DFT results

Task: estimate the TPSS result for niobium hemicarbide (Nb2C) (P-3m1) (remark: doubtful).
Answer: avg. Fermi velocity vF 2.792 10⁵ m/s

Task: estimate the DFT-PBEsol result for Sn3Ga (Pm-3m) (constrained to the Cu3Ga lattice) (remark: doubtful).
Answer: avg. Fermi velocity vF 14.21 10⁵ m/s

Q: What does SCAN give for NbRu (P4/nmm) (remark: doubtful)?
A: The avg. Fermi velocity vF is 2.933 10⁵ m/s.

Q: What does DFT-PBEsol give for PuAl3 (Pm-3m) (remark: not the ground state)?
A: The avg. Fermi velocity vF is 1.465 10⁵ m/s.

Task: estimate the DFT-HSE06 result for Ag2NiAu (P4/mmm) (pressurized to 6 GPa).
Answer: avg. Fermi velocity vF 8.021 10⁵ m/s

Q: What does DFT (LDA) give for IrCo3 (Pm-3m)?
A: The avg. Fermi velocity vF is 3.051 10⁵ m/s and the maximum atom-resolved spin moment is 0.871 μ_B.

Q: What does DFT (LDA) give for Hf2Sn (I4/mmm) (+3% equibiaxial strain in (001))?
A: The avg. Fermi velocity vF is 3.168 10⁵ m/s.

Q: What does rev-vdW-DF2 give for TiSe2 (R-3m) (+1.6% biaxial strain in the (0001) plane)?
A: The avg. Fermi velocity vF is 3.526 10⁵ m/s, the energy relative to the unstrained structure is 3.785 meV/atom and the avg. in-plane stress (+ = tension) is 1.752 GPa.

Task: estimate the DFT-r2SCAN result for Au2AgSb (P4/mmm) (remark: doubtful).
Answer: avg. Fermi velocity vF 7.503 10⁵ m/s

Q: What does DFT-r2SCAN give for aluminium (Al) (P6/mmm) (remark: doubtful)?
A: The avg. Fermi velocity vF is 14.47 10⁵ m/s.

Task: estimate the rSCAN result for RuNi3 (Pm-3m) (remark: doubtful).
Answer: avg. Fermi velocity vF 2.561 10⁵ m/s

Q: What does DFT-PBEsol give for hcp cobalt metal (-0.8% strain applied along the [1-100] axis) (remark: doubtful)?
A: The avg. Fermi velocity vF is 3.458 10⁵ m/s.